When V_Si near the nitrided SiO2/4H-SiC interface on the polar faces (0.6 Å into the 4H-SiC from interface 1, the Si face, (0001), of 4H-SiC against nitrided SiO2, at a site bonded to 3 C + 1 N) is calculated with r²SCAN (remark: one site in one model; a metastable level in HSE06; the defect moves or rebonds away from this site; a broken-symmetry spin state; the same calculation in HSE06 missed its lab check), the transition level above valence band of 4H-SiC (+1/-1) is 1.40 eV and the transition level above valence band of 4H-SiC (0/-1) is 1.34 eV.